{"formula": "zinc-blende InP", "sg": "F-43m", "case": "Cd on In's site next to Cd on In's site, charge -1, spin 1/2, about C2v symmetry, nucleus: In with 4 P at 2.55 to 2.56 Å, 10.54 Å from the atom with the most spin, mean of 2 alike", "xc": "HSE", "remark": "probably depends on the cell's size", "net spin within the atom's Voronoi cell [electrons]": 0.002, "local s-channel spin population (PAW-sphere projection) [electrons]": -0.001, "p-orbital spin population in the atom's PAW sphere [electrons]": 0.003, "d-projected spin magnetization within the atom's PAW sphere [electrons]": 0.002}
{"formula": "Lu-doped InGaZnO4 (R3m, 11.1% of Zn sites substituted, 1.4×10²¹ cm⁻³)", "case": "ordered uncharged dopants in a crystal with separate gallium and zinc layers, r2SCAN-optimized lattice of the undoped material, spin-orbit effects ignored", "xc": "LAK on r2SCAN geometries", "remark": "the same calculation in HSE06 missed its lab check", "Fermi energy referenced to the VBM [eV]": 3.451, "energy upshift ΔE of the fundamental absorption edge [eV]": 1.484, "m*_opt (electrons) [mₑ]": 0.468, "unscreened Drude plasma energy [eV]": 2.00}
{"formula": "amorphous In-Ga-Zn oxide (In:Ga:Zn = 3:1:1)", "case": "O atom (bonded to 4 In at 2.13 to 2.35 Å), defect-free, quenched sample 8", "xc": "LAK on r2SCAN geometries", "remark": "such values missed their lab check; a learned potential made the glass", "C_Q (e²qQ/h) of ¹⁷O [MHz]": 2.48}
{"formula": "bare (110)-oriented W", "case": "band of the umbrella of CH3 bonded to C (the higher in wavenumber of 2 such; one mode per cell) at the reacting site after the step Ru(dmbd)(CO)3 → Ru(dmbd)(CO)2* + CO* (dmbd = 2,3-dimethylbutadiene), computational cell 1.1 nm² in area", "xc": "GGA-PBEsol", "remark": "such values missed their lab check in r2SCAN+rVV10; the product may have lower forms", "harmonic vibrational wavenumber ν̃ [1/cm]": 1339}
{"formula": "amorphous In-Zn mixed oxide with a molar In-to-Zn ratio of 1:3", "case": "Zn atom (bonded to 4 O and 1 H; to 4 O without the defect; 1.81 Å from the defect) at an O vacancy holding two H (charge 0; as two H on metals; the missing O was bonded to 1 In and 3 Zn; nearest metals In at 2.0 Å, Zn at 2.1 Å, Zn at 2.1 Å, Zn at 2.3 Å and In at 3.3 Å)", "xc": "LAK on r2SCAN geometries", "remark": "such values missed their lab check; a learned potential made the glass", "electric quadrupole interaction constant C_Q(⁶⁷Zn) [MHz]": 31.1}
{"formula": "gaseous VEt3(OH)", "case": "name: triethyl(hydroxo)vanadium", "xc": "ωB97M-V without VV10//ωB97X-D3(BJ)", "remark": "not checked against measurements", "electronic contribution to the mean static polarizability [Å³]": 18.4}
{"formula": "monoclinic ZrO2", "sg": "P2_1/c", "case": "substitutional Tc on the Zr site (TcZr), spin magnetic moments of 1 and 0 μB in charge states -4 and -5, respectively", "xc": "r²SCAN", "remark": "one charge is never the lowest (negative U); this method missed its lab check", "ε(4-/5-) − Ev [eV]": 3.97, "Ec − ε(4-/5-) [eV]": 0.18}
{"formula": "(2×2)-O_hcp/Ru(0001) at θ_O = 0.25", "case": "C atom (bonded to H and 2 C, and to O of the surface) of intact adsorbed CpH, adsorption density 0.99 nm⁻²", "xc": "r2SCAN ΔSCF on r2SCAN+rVV10 geometries", "remark": "its lab check passed, but had no case like this; a bond of the surface opens", "C 1s core-level binding energy relative to EF (calibrated against one experimental peak) [eV]": 285.65}
{"formula": "adsorbate-free Cu (111) facet", "case": "C atom (in C2H6N; bonded to 3 H and N; one of 2 alike) of the adsorbed product of the step Ta(NMe2)5 → Ta(NMe2)4* + NMe2*, adsorption density 1.14 nm⁻²", "xc": "r2SCAN on r2SCAN+rVV10 geometries", "remark": "the product may have lower forms", "ground-state Bader charge of C [e]": 0.38, "initial-state C 1s CLS range over like atoms (max − min) [eV]": 0.10}
{"formula": "AlN(0001) with 3 F per 4 outermost Al atoms", "case": "ligand transfer F* + Hacac → acac* + HF, which hands acac to a top Al atom (originally bonded to 3 N and 3 F), periodic surface cell, 1.33 nm² in area", "xc": "r2SCAN+rVV10", "remark": "this method missed its lab check on barriers; a bond has opened before the start, over an unknown barrier; the barrier may be largely the molecule's release from another site; the polar slab has an unscreened field", "energy barrier from the adsorbed state [eV]": 0.53, "transition-state energy vs. reactants at infinite separation [eV]": -3.30, "ETS − E_products(ads) [eV]": 0.43}
{"formula": "HfSiO4", "sg": "I41/amd", "case": "Ni on Hf's site, net spin 3 μB at charge -1 and 2 μB at charge -2", "xc": "DD-r2SCAN", "remark": "such values missed their lab check", "photon energy of vertical emission on electron capture at charge -1, if radiative [eV]": 5.59, "Franck-Condon photoionization energy for electron release from charge -2 [eV]": 7.41, "Eem^vert (h⁺ capture, initial q = -2) [eV]": 1.17, "vertical absorption energy for exciting a valence band electron to the defect at charge -1 [eV]": 3.00}
{"formula": "a shorted capacitor of polar (Pca21) Hf0.5Zr0.5O2 (001) between Ti-ended TiN(111) electrodes", "case": "8 cation planes thick, ordered alloy, rock-salt TiN strained to fit the film, abrupt single-domain model, polarization counted from cubic fluorite, with Nb in place of the metal of the electrode's first plane at its top interface, polarized away from the top interface, at the interface that the polarization points away from", "xc": "r2SCAN+rVV10", "remark": "not checked against measurements; the film became distorted at an interface", "surface density of contacts between the film's O and the electrode's Nb [per nm²]": 22.7, "smallest interatomic separation between film-side O and electrode-side Nb [Å]": 2.09, "avg. contact length, film O to electrode Nb [Å]": 2.20, "surface density of contacts between the film's Zr and the electrode's Nb [per nm²]": 12.6, "smallest interatomic separation between film-side Zr and electrode-side Nb [Å]": 2.97, "avg. contact length, film Zr to electrode Nb [Å]": 3.44}
{"formula": "gas-phase insertion reaction of GeH2 with TiBr4 giving Ti(GeH2Br)Br3", "xc": "PBE0-D3(BJ)//ωB97X-D3(BJ)", "remark": "the same calculation in ωB97M-V missed its lab check on activation energies", "ΔH‡ (298 K, singlet path, vs. separated reactants) [kJ/mol]": -34.4}
{"formula": "the reaction ScBr3(g) + 5/2 SiH3Cl(g) → ScSi(s) + 3/2 SiBr2(g) + 5/2 H2(g) + 5/2 HCl(g)", "xc": "RPBE//rev-vdW-DF2", "remark": "this method missed its lab check, putting depositions too far uphill", "electronic energy of reaction [eV]": 4.35, "ΔG_rxn (200 °C, each gas at 1 bar) [eV]": 2.59, "ΔG_rxn (300 °C, each gas at 1 bar) [eV]": 2.26, "ΔG_rxn (400 °C, each gas at 1 bar) [eV]": 1.92}
{"formula": "cubic SrTiO3 (Pm-3m) doped with Ce on 3.7% of the Ti sites (6.2×10²⁰ cm⁻³)", "case": "neutral dopants on a regular lattice, r2SCAN cell of the dopant-free crystal, SOC off", "xc": "LAK on r2SCAN geometries", "remark": "not checked against measurements; forms that distort the whole host were lower", "number of free carriers per dopant atom in the host bands": 0.00}
{"formula": "O_i point defect near the interface of a-Hf0.5Zr0.5O2 on a-SiO2", "case": "depth of 5.8 Å in amorphous Hf0.5Zr0.5O2 from interface 2, 2 O neighbor(s) in charge state +2, 1 Hf and 2 Zr neighbor(s) in charge state -2", "xc": "TASK", "remark": "one site in one model; a metastable level in HSE06; its depth differs with its charge; the same calculation in HSE06 missed its lab check", "(0/-1) charge transition level above the a-Hf0.5Zr0.5O2 VBM [eV]": 1.33}